Calculated properties

Crystal & System & Method & Remark & Result \\
\hline
near-interfacial aluminum vacancy in the Al$_{2}$O$_{3}$/Al$_{0.25}$Ga$_{0.75}$N(0001) system & 0.8 Å deep in Al$_{0.25}$Ga$_{0.75}$N from interface 1, the Ga-polar (0001) face of Al$_{0.25}$Ga$_{0.75}$N in contact with Al$_{2}$O$_{3}$, coordinated by 3 N and 1 O & HSE06 hybrid DFT & one site in one model; a broken-symmetry spin state; this method missed its lab check & effective electron correlation energy, U_eff, of the defect in charge state -1 0.72 eV \\
O vacancy near the Al$_{2}$O$_{3}$/As-terminated GaAs(001) interface & a-Al$_{2}$O$_{3}$, 1.8 Å from interface 1 = upper As-terminated GaAs(001) surface in contact with Al$_{2}$O$_{3}$, 3×Al coordination & HSE06 hybrid DFT & one site in one model; this method missed its lab check & effective electron correlation energy, U_eff, of the defect in charge state -1 -0.09 eV \\
a regular Si atom (as a self-trapping site) near the interface of SiO2 on Si3N4 & 5.4 Å into the amorphous Si3N4 from interface 1, at a site bonded to 4 N & r2SCAN meta-GGA & one site in one model; the carrier is trapped on other atoms nearby; not converged with the cell's size; the same calculation in HSE06 missed its lab check & effective electron correlation energy, U_eff, of the defect in charge state -1 0.87 eV \\
silicon on the hafnium site near the interface of o-Hf$_{0.5}$Zr$_{0.5}$O$_{2}$(100) on a-SiO$_{2}$ & 6.3 Å on the Hf$_{0.5}$Zr$_{0.5}$O$_{2}$ (orthorhombic) side of interface 1, site bonded to 7 oxygen atoms & r2SCAN meta-GGA & one site in one model; the same calculation in HSE06 missed its lab check & effective electron correlation energy, U_eff, of the defect in charge state 0 3.98 eV; effective electron correlation energy, U_eff, of the defect in charge state -1 -0.05 eV \\
interstitial O near the interface of orthorhombic Hf0.5Zr0.5O2(100) on amorphous Al2O3 & 4.1 Å into the amorphous Al2O3 from interface 1, bonded to 3 Al at charge 0, bonded to 3 Al at charge -2 & TASK & one site in one model; the defect moves or rebonds away from this site; its depth differs with its charge; the same calculation in HSE06 missed its lab check & effective electron correlation energy, U_eff, of the defect in charge state -1 -1.59 eV \\
interstitial oxygen in amorphous indium gallium zinc oxide (In:Ga:Zn = 2:1:3) & at a site where it rests at charge 0 as a peroxide ion, with O bonded to Zn at 2.01 Å, Ga at 2.13 Å, Zn at 2.39 Å, and O bonded to Zn at 1.98 Å, Zn at 2.09 Å, In at 2.50 Å & r2SCAN meta-GGA & a learned potential made the glass; not checked against measurements, and a related check on crystals missed; a single hole may be bound too weakly; one site in one model; includes a lasting rearrangement of the glass & effective electron correlation energy (U) -0.32 eV \\
vacancy on the C site near the interface of SiO$_{2}$ on the polar faces of 4H-polytype SiC, model 3 & 4H-SiC(000$\bar{1}$) C face against SiO$_{2}$, interface 2, 3.2 Å into the 4H-SiC, 4 Si nearest neighbours & TASK & one site in one model; a nearby site is lower; a lower state of another sort isn't counted; includes a wider rearrangement of the stack; the carrier is trapped on other atoms nearby; involves a charge that breaks a bond of the interface's own; the same calculation in HSE06 missed its lab check & effective electron correlation energy, U_eff, of the defect in charge state 0 1.65 eV \\
V_As near the interface of coherently strained In$_{0.5}$Al$_{0.5}$As on In$_{0.5}$Ga$_{0.5}$As(001) & 0.7 Å into the In0.5Ga0.5As from interface 1, at a site bonded to 1 Al + 1 Ga + 2 In & HSE06 hybrid DFT & one site in one model; the defect moves or rebonds away from this site; not converged with the cell's size; this method missed its lab check & effective electron correlation energy, U_eff, of the defect in charge state -2 -0.11 eV \\
silicon vacancy near the interface of HfO$_{2}$/SiO$_{2}$ on the (110) surface of Si & in Si, d = 4.4 Å from interface 1 (top Si(110) face/SiO$_{2}$), site CN = 4 (Si) & TASK & one site in one model; a nearby site is lower; a lower state of another sort isn't counted; the same calculation in HSE06 missed its lab check & effective electron correlation energy, U_eff, of the defect in charge state +1 0.29 eV; effective electron correlation energy, U_eff, of the defect in charge state 0 0.69 eV; effective electron correlation energy, U_eff, of the defect in charge state -1 0.28 eV \\
an O vacancy near the interface of amorphous Al2O3 on SnO(001) & 6.1 Å into the amorphous Al2O3 from interface 2, at a site bonded to 3 Al & TASK & one site in one model; not converged with the cell's size; a lower structure may be missing; the same calculation in HSE06 missed its lab check & effective electron correlation energy, U_eff, of the defect in charge state +1 -1.42 eV \\
gallium vacancy in the vicinity of the interface between a pseudomorphic Al$_{0.5}$Ga$_{0.5}$N layer and GaN(0001) & distance 1.6 Å into the Al$_{0.5}$Ga$_{0.5}$N from interface 1, Ga-face GaN(0001) against Al$_{0.5}$Ga$_{0.5}$N, site coordinated by 4 N & TASK & one site in one model; the same calculation in HSE06 missed its lab check & effective electron correlation energy, U_eff, of the defect in charge state -1 0.42 eV; effective electron correlation energy, U_eff, of the defect in charge state -2 0.41 eV \\
interstitial oxygen in amorphous indium gallium zinc oxide (In:Ga:Zn = 1:3:6) & where at net charge 0 the defect is a peroxide dumbbell, its two O ends bound to Zn at 1.92/1.95/2.24 Å and 1.98/2.10 Å respectively & r2SCAN meta-GGA & a learned potential made the glass; not checked against measurements, and a related check on crystals missed; a single hole may be bound too weakly; one site in one model; includes a lasting rearrangement of the glass & effective electron correlation energy (U) 0.74 eV \\
substitutional N on an O site near the amorphous HfO$_{2}$/amorphous InGaZn$_{4}$O$_{7}$ interface & d = 1.7 Å from interface 2 into a-HfO$_{2}$, local coordination 3 × Hf & TASK & one site in one model; includes a wider rearrangement of the stack; not converged with the cell's size; the same calculation in HSE06 missed its lab check & effective electron correlation energy, U_eff, of the defect in charge state +4 0.96 eV \\
near-interfacial nitrogen vacancy in the Si$_{3}$N$_{4}$/GaN(1$\bar{1}$00) system & d = 5.2 Å from interface 2 into a-Si$_{3}$N$_{4}$, local coordination 3 × Si & HISS & one site in one model; the same calculation in HSE06 missed its lab check & effective electron correlation energy, U_eff, of the defect in charge state 0 0.48 eV \\
V_In near the interface of Al$_{2}$O$_{3}$ with cation-terminated In$_{0.5}$Ga$_{0.5}$As(001) & 6.4 Å into the In0.5Ga0.5As from interface 2, the lower cation-terminated (001) face of In0.5Ga0.5As against Al2O3, at a site bonded to 4 As & r2SCAN meta-GGA & one site in one model; the same calculation in HSE06 missed its lab check & effective electron correlation energy, U_eff, of the defect in charge state -2 0.37 eV \\
V_Si near the Al$_{2}$O$_{3}$/4H-SiC(0001) interface & 4H-SiC(0001) Si face against Al$_{2}$O$_{3}$, interface 1, 5.9 Å into the 4H-SiC, 4 C nearest neighbours & HISS & one site in one model; the same calculation in HSE06 missed its lab check & effective electron correlation energy, U_eff, of the defect in charge state -2 0.31 eV; effective electron correlation energy, U_eff, of the defect in charge state -3 0.50 eV \\
near-interface O interstitial in SiO$_{2}$/Si(111) & 0.7 Å into Si from interface 2, 2 Si bonds at q = 0, 2 Si bonds at q = -2 & r2SCAN meta-GGA & one site in one model; its rebonding leaves an atom further out short of a bond; the defect moves or rebonds away from this site; its depth differs with its charge; the same calculation in HSE06 missed its lab check & effective electron correlation energy, U_eff, of the defect in charge state -1 -1.75 eV \\
interstitial H near the interface of SiO2 on GaN(1-100) & 1.3 Å into the GaN from interface 2, bonded to 1 N at charge +1, bonded to 3 Ga at charge -1 & r2SCAN meta-GGA & one site in one model; the H stays a proton, with its electrons on the stack's own atoms; its depth differs with its charge; the same calculation in HSE06 missed its lab check & effective electron correlation energy, U_eff, of the defect in charge state 0 -0.07 eV \\
V_Ge near the HfO$_{2}$/Ge(001) interface & in Ge, d = 7.5 Å from interface 1 (top Ge(001) face/HfO$_{2}$), site CN = 4 (Ge) & HISS & one site in one model; a nearby site is lower; a lower state of another sort isn't counted; not converged with the cell's size; the same calculation in HSE06 missed its lab check & effective electron correlation energy, U_eff, of the defect in charge state -1 0.15 eV \\
Mo_Si near the amorphous SiO$_{2}$/MoS$_{2}$ monolayer heterointerface & d = 3.1 Å from interface 2 into a-SiO$_{2}$, local coordination 4 × O & HSE06+D3(BJ) & one site in one model; includes a wider rearrangement of the stack; the defect moves or rebonds away from this site; not converged with the cell's size; this method missed its lab check & effective electron correlation energy, U_eff, of the defect in charge state 0 2.49 eV \\
O interstitial near the amorphous HfO$_{2}$/amorphous In$_{2}$O$_{3}$ interface & 1.7 Å into the amorphous HfO2 from interface 2, bonded to 2 In + 1 O at charge +2, bonded to 2 Hf + 1 In at charge -2 & TASK & one site in one model; includes a wider rearrangement of the stack; the defect moves or rebonds away from this site; not converged with the cell's size; the same calculation in HSE06 missed its lab check & effective electron correlation energy, U_eff, of the defect in charge state -1 -1.36 eV \\
substitutional N on an O site near the amorphous SiO$_{2}$/amorphous InGaZnO$_{4}$ interface & site in the amorphous InGaZnO$_{4}$ film, 1.3 Å off interface 1, bonds to 1 gallium and 2 indium & HISS & one site in one model; includes a wider rearrangement of the stack; not converged with the cell's size; an unsure charge correction; the same calculation in HSE06 missed its lab check & effective electron correlation energy, U_eff, of the defect in charge state +3 -0.83 eV \\
vacant oxygen site near the boundary between amorphous Al$_{2}$O$_{3}$ and the ($\bar{2}$01) face of β-phase Ga$_{2}$O$_{3}$ & d = 3.4 Å from interface 1 into a-Al$_{2}$O$_{3}$, local coordination 3 × Al & HISS & one site in one model; a lower structure may be missing; the same calculation in HSE06 missed its lab check & effective electron correlation energy, U_eff, of the defect in charge state +1 -0.88 eV \\
an O vacancy near the interface of amorphous Y2O3 on amorphous SiO2 & 0.7 Å into the amorphous Y2O3 from interface 1, at a site bonded to 1 Si + 3 Y & HSE06 hybrid DFT & one site in one model; a nearby site is lower; a lower state of another sort isn't counted; a lower structure may be missing; this method missed its lab check & effective electron correlation energy, U_eff, of the defect in charge state +1 0.38 eV \\
interstitial O near the interface of amorphous HfO2 on amorphous InGaZnO4 & 3.2 Å into the amorphous HfO2 from interface 2, bonded to 1 Hf + 1 O at charge +2, bonded to 1 Ga + 2 In + 1 Zn at charge -2 & HSE06 hybrid DFT & one site in one model; the defect moves or rebonds away from this site; not converged with the cell's size; its depth differs with its charge; this method missed its lab check & effective electron correlation energy, U_eff, of the defect in charge state +1 -1.00 eV; effective electron correlation energy, U_eff, of the defect in charge state -1 -1.90 eV \\
H interstitial near the amorphous ZrO$_{2}$/amorphous Al$_{2}$O$_{3}$ interface & host a-Al$_{2}$O$_{3}$, depth from interface 2: 0.3 Å, bonded neighbors: 1 O at q = +1, 2 Zr at q = -1 & HISS & one site in one model; the H stays a proton, with its electrons on the stack's own atoms; the same calculation in HSE06 missed its lab check & effective electron correlation energy, U_eff, of the defect in charge state 0 -2.41 eV \\
Si on Hf's site near the interface of monoclinic HfO2(001) on amorphous SiO2 & distance from interface 2 into m-HfO$_{2}$: 0.4 Å, site bonded to 7 oxygen atoms & HSE06 hybrid DFT & one site in one model; includes a wider rearrangement of the stack; not converged with the cell's size; this method missed its lab check & effective electron correlation energy, U_eff, of the defect in charge state -1 -0.35 eV \\
O interstitial near the amorphous Al$_{2}$O$_{3}$/amorphous InGaZn$_{4}$O$_{7}$ interface & d = 4.4 Å from interface 1 into a-Al$_{2}$O$_{3}$, bonding: 3 Al (q = +2), 4 Al (q = -2) & HISS & one site in one model; includes a wider rearrangement of the stack; the defect moves or rebonds away from this site; not converged with the cell's size; its depth differs with its charge; the same calculation in HSE06 missed its lab check & effective electron correlation energy, U_eff, of the defect in charge state +1 0.42 eV \\
interstitial H in the near-interface region of the HfO$_{2}$/GaN(0001) system & interface 2: HfO$_{2}$ on the (000$\bar{1}$) N-terminated face of GaN, site 0.1 Å into the GaN, bonded to 1 N at q = +1, to 3 Hf at q = -1 & TASK & one site in one model; includes a wider rearrangement of the stack; the H stays a proton, with its electrons on the stack's own atoms; not converged with the cell's size; the same calculation in HSE06 missed its lab check & effective electron correlation energy, U_eff, of the defect in charge state 0 -2.28 eV \\
gallium vacancy in the vicinity of the interface between a pseudomorphic Al$_{0.25}$Ga$_{0.75}$N layer and GaN(0001) & GaN side of interface 1, the Ga-face (0001) of GaN facing Al$_{0.25}$Ga$_{0.75}$N, 6.2 Å in, 4 N neighbours & TASK & one site in one model; the same calculation in HSE06 missed its lab check & effective electron correlation energy, U_eff, of the defect in charge state -1 0.42 eV; effective electron correlation energy, U_eff, of the defect in charge state -2 0.43 eV \\
oxygen interstitial (O_i) in low-density amorphous InGaZnO$_{4}$, density 4.75 g/cc & at a site where it rests at charge 0 as a peroxide ion, with O bonded to Ga at 1.90 Å, In at 2.28 Å, and O bonded to Zn at 2.15 Å, In at 2.25 Å, In at 2.26 Å & HSE06 hybrid DFT & a learned potential made the glass; not checked against measurements, and a related check on crystals missed; a single hole may be bound too weakly; one site in one model; includes a lasting rearrangement of the glass; a lower form of another sort isn't counted & effective electron correlation energy (U) -1.09 eV \\
an O vacancy near the interface of amorphous ZrO2 on amorphous SiO2 & 5.7 Å into the amorphous ZrO2 from interface 2, at a site bonded to 3 Zr & HISS & one site in one model; a lower structure may be missing; the same calculation in HSE06 missed its lab check & effective electron correlation energy, U_eff, of the defect in charge state +1 0.22 eV \\